Computed values

rhombohedral K2HgNpCl6 (R3) by r²SCAN+rVV10 => sizes of spin moments (with spin-orbit coupling, Np) 2.72 μB, net spin moment (with spin-orbit coupling) 2.87 μB per formula unit
Sc3TaFe8 (P3m1) by DFT-r2SCAN => sizes of spin moments (with spin-orbit coupling, Sc) 0.63 μB, sizes of spin moments (with spin-orbit coupling, Ta) 0.93 μB, sizes of spin moments (with spin-orbit coupling, Fe) 2.49 μB, net spin moment (with spin-orbit coupling) 14.28 μB per formula unit
monoclinic CsFe2PuCl8 (C2) by r²SCAN+U+rVV10 => sizes of spin moments (with spin-orbit coupling, Fe) 3.45 μB, sizes of spin moments (with spin-orbit coupling, Pu) 4.53 μB, net spin moment (with spin-orbit coupling) 3.14 μB per formula unit
CeI2F (P63/mmc) by r²SCAN+rVV10 => sizes of spin moments (with spin-orbit coupling, Ce) 0.95 μB
tetragonal Nb2Co2Pt (P4/mbm) by DFT-r2SCAN => sizes of spin moments (with spin-orbit coupling, Co) 0.69 μB
triclinic TlCaCo2Br8 (P-1) by r²SCAN+U+rVV10 => sizes of spin moments (with spin-orbit coupling, Co) 2.62 μB
monoclinic neptunium pentoxide (P2/c) by r²SCAN+U => sizes of spin moments (with spin-orbit coupling, Np) 1.56 μB, net spin moment (with spin-orbit coupling) 3.78 μB per formula unit
monoclinic VPd4Pt (P2/m) by DFT-r2SCAN => sizes of spin moments (with spin-orbit coupling, V) 1.62 μB
rhombohedral KNpS2 (R-3m) by r²SCAN+rVV10 => sizes of spin moments (with spin-orbit coupling, Np) 3.53 μB, net spin moment (with spin-orbit coupling) 3.88 μB per formula unit
orthorhombic TlAcFe2O6 (Imm2) by r²SCAN+U => sizes of spin moments (with spin-orbit coupling, Fe) 3.88 μB
monoclinic KPb2UCl8 (P2/m) by r²SCAN+U => sizes of spin moments (with spin-orbit coupling, U) 2.60 μB, net spin moment (with spin-orbit coupling) 2.89 μB per formula unit
trigonal NaPuSnBr6 (P-31c) by r²SCAN+rVV10 => sizes of spin moments (with spin-orbit coupling, Pu) 4.64 μB, net spin moment (with spin-orbit coupling) 4.86 μB per formula unit
CrNi5Pt6 (Immm) by DFT-r2SCAN => sizes of spin moments (with spin-orbit coupling, Cr) 2.91 μB, sizes of spin moments (with spin-orbit coupling, Ni) 0.89 μB, sizes of spin moments (with spin-orbit coupling, Pt) 0.28 μB, net spin moment (with spin-orbit coupling) 2.74 μB per formula unit
orthorhombic LiAgPuO4 (Imma) by r²SCAN+U => sizes of spin moments (with spin-orbit coupling, Pu) 1.74 μB, net spin moment (with spin-orbit coupling) 1.92 μB per formula unit
cubic K2TlCuF6 (Fm-3m) by DFT-r2SCAN => sizes of spin moments (with spin-orbit coupling, Cu) 0.73 μB
trigonal Hg3RuO2F6 (P-3m1) by r²SCAN+rVV10 => sizes of spin moments (with spin-orbit coupling, Ru) 1.17 μB
hexagonal CsYbSe2 (P63/mmc) by r²SCAN+rVV10 => sizes of spin moments (with spin-orbit coupling, Yb) 0.61 μB
NaRa2IrO6 (Fm-3m) by DFT-r2SCAN => sizes of spin moments (with spin-orbit coupling, Ir) 0.65 μB
monoclinic Tl3In3CrBr8 (C2/m) by r²SCAN+U+rVV10 => sizes of spin moments (with spin-orbit coupling, Cr) 3.60 μB
LiTlReBr6 (P-31c) by r²SCAN+rVV10 => sizes of spin moments (with spin-orbit coupling, Re) 1.90 μB
cubic Ni5PtSe8 (F-43m) by DFT-r2SCAN => sizes of spin moments (with spin-orbit coupling, Ni) 0.36 μB, net spin moment (with spin-orbit coupling) 0.85 μB per formula unit
TlCrMoF6 (C2/c) by r²SCAN+U => sizes of spin moments (with spin-orbit coupling, Cr) 3.16 μB, sizes of spin moments (with spin-orbit coupling, Mo) 1.70 μB
CsReCl6 (C2/c) by r²SCAN+rVV10 => sizes of spin moments (with spin-orbit coupling, Re) 1.18 μB, net spin moment (with spin-orbit coupling) 1.94 μB per formula unit
cubic BaSrBiMgO6 (F-43m) by DFT-r2SCAN => sizes of spin moments (with spin-orbit coupling, O) 0.17 μB, net spin moment (with spin-orbit coupling) 1.00 μB per formula unit